According to r²SCAN on HSE06 geometries, the Zn–Ni complex (Zn_Si–Niᵢ) in diamond cubic Si (Fd3̄m, cubic) (charge 0, spin 1, about C3v symmetry) (remark: the ground state is unsure) has a net spin on all the Ni atoms of 0.65 electrons, a net spin on all the Si atoms of 1.18 electrons and a net spin on all the Zn atoms of 0.17 electrons. At the G0W0@ωB97X-D3(BJ)//ωB97X-D3(BJ) level, gaseous Ni(dmae)2 (name: bis(2-dimethylaminoethoxo)nickel) (remark: not checked against measurements) shows a binding energy of occupied level 7 (counted from the highest, with levels of like energy grouped) of 9.7 eV, a binding energy of occupied level 8 (counted from the highest, with levels of like energy grouped) of 9.9 eV, a binding energy of occupied level 9 (counted from the highest, with levels of like energy grouped) of 10.0 eV, a binding energy of occupied level 10 (counted from the highest, with levels of like energy grouped) of 11.2 eV, a binding energy of occupied level 11 (counted from the highest, with levels of like energy grouped) of 12.4 eV and a binding energy of occupied level 12 (counted from the highest, with levels of like energy grouped) of 12.6 eV. At the LAK on r²SCAN geometries level, an O atom (bonded to 3 In and 1 Ga; to 4 In without the defect; 3.54 Å from the defect) at interstitial H (charge -1; as a hydroxyl; nearest metals Ga at 2.4 Å, Ga at 2.6 Å, Ga at 2.6 Å, In at 2.7 Å and In at 3.4 Å) in indium gallium oxide (amorphous, 1 In per 1 Ga) (remark: such values missed their lab check; a learned potential made the glass; metals trap two of the electrons, and in HSE06 such forms are almost never as stable as charge +1) shows a quadrupole coupling C_Q of ¹⁷O of 2.93 MHz. According to RPBE on PBEsol geometries, Cu substituting for W at a ⟨100⟩ edge dislocation in W (Im3̄m, cubic) (Burgers vector ⟨100⟩, line along ⟨011⟩, glide plane (011), one defect per 8.9 Å of line) (remark: the same calculation in r2SCAN missed its lab check) has a binding energy to the dislocation (positive if they attract) of 1.95 eV. According to LAK on r²SCAN geometries, an O atom (bonded to 2 Ga and 1 Zn; 3.41 Å from the defect) at an O vacancy (charge 0; the missing O was bonded to 3 Ga; nearest metals Ga at 1.4 Å, Ga at 1.9 Å, Ga at 2.7 Å, Zn at 3.2 Å and Ga at 3.5 Å) in gallium zinc oxide (amorphous, 2 Ga per 1 Zn) (remark: such values missed their lab check; a learned potential made the glass) has a quadrupole coupling C_Q of ¹⁷O of 4.67 MHz. At the LDA level, perovskite SrTiO3 with 1 Ba for Sr and 1 Hf for Ti in 8 formula units (one quasi-random cell, stress-free, space group R3, pseudocubic axes a ≤ b ≤ c, single domain at 0 K and fixed strain) (remark: the same calculation in r2SCAN+rVV10 missed its lab check; the cell is polar, so this may be a frozen ferroelectric's response; omits the quantum motion that keeps real SrTiO3 non-polar) shows a lowest principal static permittivity of 92.2, a middle principal static permittivity of 128 and a highest principal static permittivity of 128. At the r2SCAN level, an O atom (bonded to 2 Ga and 1 Zn; 3.85 Å from the defect) at an O vacancy holding one H (charge +1; as H on metal; the missing O was bonded to 3 Ga; nearest metals Ga at 1.8 Å, Ga at 1.8 Å, Ga at 3.3 Å, Ga at 3.4 Å and Ga at 3.4 Å) in a-In–Ga–Zn–O with cation ratio In:Ga:Zn = 1:3:2 (remark: such values missed their lab check; a learned potential made the glass) shows a quadrupole coupling C_Q of ¹⁷O of 5.46 MHz and a field-gradient asymmetry η of 0.50. At the HSE06 level, the vacancy–H complex (Va_N–Hᵢ) in β-Si₃N₄ (on the N site with 3 Si neighbours at a mean 1.73 Å, net spin 1 μB at charge +1 and 0 μB at charge 0, in a metastable form at charge +1) (remark: one charge is never the lowest (negative U); from an extrapolated curve; such barriers missed their lab check, and real ones can be far lower) shows a classical capture barrier from the configuration-coordinate curves (electron capture at charge +1) of 1.89 eV, a Marcus capture barrier (electron capture at charge +1) of 1.94 eV, a classical capture barrier from the configuration-coordinate curves (hole capture at charge 0) of 0.08 eV and a Marcus capture barrier (hole capture at charge 0) of 0.10 eV. At the PBEsol ΔSCF on r²SCAN+rVV10 geometries level, a Si atom (bonded to 2 H and N, and to N of the surface) of intact adsorbed trisilylamine on bare cubic TaN(100), distorted (coverage 0.65 per nm²) (remark: its lab check passed, but had no case like this; the thin slab distorts; the surface is metastable, as it has a lower form; the slab is probably too thin, so it may be 0.4 eV off; at best metastable, as a reacted form is lower; a bond of the surface opens) shows a core-level Si 2p3/2 binding energy (from the Fermi level, calibrated to one measured line) of 101.41 eV. At the HSE06 level, a Re-on-Si substitution in Si₂CN₄ (Aea2, orthorhombic) (with the pure elements as reservoirs) (remark: a hybrid suits this metal reservoir poorly; not checked against measurements) shows a formation energy with Fermi level in mid gap of 5.89 eV, a most stable charge with Fermi level in mid gap of 0.00 e, a formation energy with Fermi level at valence band top (charge +2) of 2.74 eV, a formation energy with Fermi level at valence band top (charge +1) of 3.56 eV, a formation energy with Fermi level at valence band top (charge 0) of 5.89 eV and a formation energy with Fermi level at valence band top (charge -1) of 9.78 eV. According to transition-state theory on RPBE//r²SCAN+rVV10, the reaction CH3(g) + H* → CH4(g) (abstraction by a radical) at a surface Ge atom on H-covered Ge(001)-2×1 (2.56 nm² cell) (remark: r2SCAN+rVV10 missed its lab check on barriers) has a log10 of the rate of crossing the barrier in s⁻¹ (from the gas at 1 Torr, per free site, 300 °C) of 3.1, a log10 of the rate of crossing the barrier in s⁻¹ (from the gas at 1 Torr, per free site, 400 °C) of 3.3 and a log10 of the rate of crossing the barrier in s⁻¹ (from the gas at 1 Torr, per free site, 500 °C) of 3.4. At the HISS level, a N-on-O substitution in anatase (TiO₂) (net spin 0 μB at charge +7 and 1 μB at charge +6) (remark: it has rearranged away from the named sites; the same atoms are lower as another defect; one charge is never the lowest (negative U); an unsure charge correction; such values missed their lab check) shows a relaxation energy (charge +7, from the geometry of charge +6) of 2.14 eV, a Huang Rhys factor (charge +7, from the geometry of charge +6) of 70, an effective phonon energy (charge +7, along the +7/+6 configuration coordinate) of 28 meV, a relaxation energy (charge +6, from the geometry of charge +7) of 1.78 eV, a Huang Rhys factor (charge +6, from the geometry of charge +7) of 45 and an effective phonon energy (charge +6, along the +7/+6 configuration coordinate) of 36 meV. According to r2SCAN, Si on B's site next to a vacancy of B in cubic BAs (F-43m) (in its lowest form at each charge) (remark: the spin is unsure; not checked against measurements) has a transition level above valence band (0/-1) of 0.54 eV, a pressure coefficient of the transition level's height above the valence band (0/-1) of -2 meV/GPa and a pressure coefficient of the transition level's depth below the conduction band (0/-1) of -5 meV/GPa. At the r²SCAN on r²SCAN+rVV10 geometries level, an N atom (in C8H25N4Sn; bonded to H, 2 C and Sn; donating an H bond to O) of reacted Sn(NMe2)4 (turned into C8H25N4Sn (with H from the slab, on Hf and N)) on aminated m-HfO₂(001) surface with bridging NH₂ and bridging OH coverages of 3.8 and 3.8 nm⁻², respectively (coverage 0.95 per nm²) (remark: the surface is metastable, as it has a lower form; other products may be lower) shows a Bader charge of N (ground state) of -1.25 e, a Bader charge of N (with the core hole, counting its charge) of -1.23 e and an adsorbate's gain of Bader electrons with the core hole (which overstates the charge transfer) of 0.17. At the PBEsol on HSE06 geometries level, the Si–vacancy complex (Si_Y–Va_O) in cubic Y₂O₃ (charge +2, spin 1/2, on the Y site with 6 O at a mean 2.28 Å, about C1 symmetry, nucleus: Si with 4 O at 1.68 to 1.69 Å, part of the defect, 3.74 Å from the atom with the most spin) (remark: the isotropic part lacks core polarization) shows an isotropic ²⁹Si hyperfine coupling a of 2.89 MHz and an axial ²⁹Si hyperfine coupling b (A∥ = a + 2b) of -0.32 MHz. At the HSE06 on r²SCAN+rVV10 geometries level, polar o-ZrO₂ co-doped on the cation sublattice with La (6.25%) and Ta (6.25%) ((001) film at +2% biaxial strain, one quasi-random Zr28La2Ta2O64 cell, uniform polarization reversal with the polar and spacer layers swapping roles) (remark: the band's highest image may be no saddle) shows a calculated band gap (at the transition state) of 5.58 eV. At the r²SCAN on HSE06 geometries level, the Mn–O complex (Mn_Ga–O_N) in wurtzite GaN (charge +1, spin 2, about Cs symmetry, nucleus: O with 3 Ga at 1.99 to 2.00 Å and 1 Mn at 2.15 Å, part of the defect, 2.15 Å from the atom with the most spin) (remark: in a test radical the isotropic part was over 25% off the all-electron value) shows an isotropic ¹⁷O hyperfine coupling a of -14.9 MHz and an axial ¹⁷O hyperfine coupling b (A∥ = a + 2b) of -1.99 MHz. According to optB86b-vdW on r²SCAN geometries, Cr on Ti's site in TiB2 (P6/mmm) has a magnetic moment of Cr of 0 μB. According to HSE06, Sn diffusing interstitially in zincblende GaP (path: the lowest for long-range travel, charge +2) (remark: not checked against measurements) has a migration barrier of 1.35 eV. According to r2SCAN, an O atom (bonded to 3 Ga; 3.27 Å from the defect) at an O vacancy holding one H (charge +1; as H on metal; the missing O was bonded to 1 In, 1 Ga and 1 Zn; nearest metals Ga at 2.1 Å, Zn at 2.1 Å, In at 2.7 Å, Ga at 2.7 Å and Zn at 3.1 Å) in amorphous In-Ga-Zn oxide (In:Ga:Zn = 1:4:1) (remark: such values missed their lab check; a learned potential made the glass) has a quadrupole coupling C_Q of ¹⁷O of 3.50 MHz and a field-gradient asymmetry η of 0.82. At the r²SCAN+rVV10 level, a short-circuited VN(111)/Ga₀.₆₇Sc₀.₃₃N(0001)/VN(111) capacitor with a wurtzite film and V-terminated electrodes (8 cation planes thick, ordered alloy with zigzag chains of the rarer cation, rock-salt VN strained to fit the film, single domain) (remark: not checked against measurements; an interface reacted) shows an out-of-plane zero-field polarization of the structure in the film's middle (counted from the layered hexagonal structure) of 117.2 μC/cm² and an out-of-plane strain in the film's middle (relative to the bulk at the same in-plane lattice) of 0.5 %. According to RPBE//rev-vdW-DF2, the reaction Al(CH3CH(CH2)CH3)2(Cp)* → Al(CH3CH(CH2)CH3)(Cp)* + CH3CH(CH2)CH3* on Al/Ru-terminated RuAl(110) (remark: the barrier may be too low, as DFT didn't follow the whole path) has an energy of the transition state relative to the gas-phase reactant of -0.09 eV. According to HSE06, a Rh-on-Al substitution in alpha-Al₂O₃ (R3̄c, rhombohedral) (charge +1, spin 1/2, about C1 symmetry, nucleus: O with 3 Al at 1.89 to 2.05 Å and 1 Rh at 1.97 Å, 1.97 Å from the atom with the most spin) has an isotropic ¹⁷O hyperfine coupling a of -2.56 MHz, an axial ¹⁷O hyperfine coupling b (A∥ = a + 2b) of -6.13 MHz, a quadrupole coupling eQVzz/h of ¹⁷O of -4.28 MHz, a field-gradient asymmetry η of 0.81, a net spin on the atom (in its Voronoi cell) of 0.027 electrons and a net p spin on the atom (in its PAW sphere) of 0.019 electrons. According to r²SCAN+rVV10, the etch reaction MnCl2(s) + PEt3(g) → MnCl2(PEt3)(g) of bulk solid phase of MnCl₂ (R-3m) has an overall reaction energy per atom removed of 1.02 eV. According to optB88-vdW//rev-vdW-DF2, the reaction Mo(N(CH3)2)2* → Mo(CH3NCH2)(N(CH3)2)* + H* on Mo/Si-terminated tetragonal MoSi2(110) (remark: the same calculation in rev-vdW-DF2 missed its lab check; the barrier may be too low, as DFT didn't follow the whole path) has an activation barrier from the adsorbed reactant of 0.69 eV. At the LAK on r²SCAN geometries level, an O atom (bonded to 1 In and 3 Zn; 3.08 Å from the defect) at an O vacancy with one H 3.7 Å away (charge -1; as H on metal; the missing O was bonded to 2 In and 2 Zn; the metals nearest to the vacant site are Zn at 1.8 Å, In at 2.0 Å, Zn at 2.3 Å, In at 2.7 Å and In at 3.4 Å) in a-In–Ga–Zn–O with cation ratio In:Ga:Zn = 5:1:6 (remark: such values missed their lab check; a learned potential made the glass; it may ionize in a larger cell; metals trap two of the electrons, and in HSE06 such forms are almost never as stable as charge +1) shows a quadrupole coupling C_Q of ¹⁷O of -1.39 MHz. According to r²SCAN+rVV10, wurtzite-structure AlN containing 16.7 at.% magnesium and 16.7 at.% titanium relative to total cations ((0001) film at 0% biaxial strain, one quasi-random Al32Mg8Ti8N48 cell, lowest unconstrained path found for polarization reversal in 48 formula units) has a volume per cation site (at the transition state) of 22.08 Å³, a c/a ratio (at the transition state) of 1.577 and a calculated band gap (at the transition state) of 1.86 eV. According to harmonic transition-state theory on r²SCAN+rVV10//rev-vdW-DF2, the elementary step (CH₃)₂NNH₂* → N(CH₃)₂* + NH₂* on Mo(110) at an F precoverage of 10.7 nm⁻² (1.12 nm² cell) (remark: the same calculation in rev-vdW-DF2 missed its lab check on clean surfaces' barriers; the layer rearranges into a higher form than its reference, and a lower one may exist; the layer has a lower arrangement that the search missed; may be too fast, as any rise to the separated fragments isn't counted) has a log10 of the forward rate constant in s⁻¹ (200 °C) of 7.8, a log10 of the forward rate constant in s⁻¹ (300 °C) of 8.9 and a log10 of the forward rate constant in s⁻¹ (400 °C) of 9.6. At the r²SCAN-D4//ωB97X-D3(BJ) level, gaseous RhCl3F3 (remark: the doublet is spin-contaminated, so the true gap may be twice this; a ground state's spin is unsure; a species has a lower, rearranged form) shows an energy of the doublet relative to the quartet of -7.8 kJ/mol. At the r²SCAN+rVV10 level, the reaction O-SiH(NMe2)2* + NH3 → O-Si(NH2)(NMe2)2* + H2 (co-reactant's ligand exchange; following O-H* + SiH(NMe2)3 → O-SiH(NMe2)2* + HNMe2; the grafted Si is bonded to one O of the surface) on α-cristobalite SiO₂(101) with a single-silanol density of 4.9 nm⁻² (1.63 nm² cell) shows a highest occupied level of the slab (before the step, relative to vacuum) of -5.45 eV, a lowest unoccupied level of the slab (before the step, relative to vacuum) of -1.02 eV and a change in the cell's outward dipole (at the transition state, from the surface before the step) of 0.36 e Å. According to r2SCAN, an O atom (bonded to 2 In and 1 Ga at 1.82 to 2.19 Å) in indium gallium oxide (amorphous, 1 In per 5 Ga) (defect-free, quenched sample 5) (remark: such values missed their lab check; a learned potential made the glass) has a quadrupole coupling C_Q of ¹⁷O of 4.91 MHz and a field-gradient asymmetry η of 0.43. At the PBEsol on r²SCAN geometries level, Sb migration by the vacancy mechanism in RuSi (Pm-3m) (on Si's site, paired with a vacancy of Si) (remark: not checked against measurements) shows a solute-vacancy binding energy (positive if they attract) of 0.53 eV.